Simulation summary

crystal; case; functional; remark; infrared intensity (per cell, summed over both in-plane directions) [km/mol]
hydroxylated (101) face of α-cristobalite SiO₂ with 4.9 OH nm⁻² present as single silanols; "band of the bend of OH bonded to Si (mixed with the Si-O stretch of OH bonded to Si; motion of the slab's own bonds; 2 modes per cell) at the reacting site before the step O-H* + SiPh(OMe)3 → O-SiPh(OMe)2* + MeOH, 1.6 nm² cell"; DFT (PBEsol); "not checked against measurements; rough, from few k-points"; 210